DFT results

Compound  Space group  Case  Functional  Remark  Result
initially bare anatase TiO2(001) surface at an adsorbed HF coverage of 10.9 nm⁻²  -  surface area of 1.28 nm² per cell  r²SCAN+rVV10  a rebuilt layer, which a real surface needn't reach; the starting surface has a lower form  ⟨q_Bader⟩ before modification, lifted surface O bonded to 2 added H -1.12 e; mean q_Bader(O) after modification, lifted surface O bonded to 2 added H atoms -1.20 e
clean InP(110)  -  reaction In(CH3)3(g) → In(CH3)2* + CH3* (dissociative adsorption; In(CH3)2 goes to the P atom and CH3 to the In atom) at two bonded surface atoms (bare In and bare P), 1.47 nm² cell  r²SCAN+rVV10  other bonds change too; charges from the smooth valence density  transition-state Bader charge of the reacting phosphorus atom -0.97 e; transition-state Bader charge of the reacting carbon atom -0.35 e
diamond cubic Si  Fd-3m  Se on Si's site next to interstitial Ni, charge 0, atom: Ni with 6 Si at 2.26 to 2.43 Å, part of the defect  PBEsol ΔSCF on r²SCAN geometries  such values missed their lab check, which had only other elements; one k-point can split like atoms by about 0.3 eV  Ni 2p core-level shift with respect to the nickel interstitial in the 0 charge state 0.00 eV
(110) face of bare tantalum  -  ordered monolayer of the thiol C7H8S (R-SH → RS* + ½ H2, R = benzyl), 2-molecule cell, 5.21 molecules/nm²  rev-vdW-DF2  this kind of calculation missed its lab check; such tilts were far too large  tail tilt ⟨θ⟩ from the surface normal 29.5 °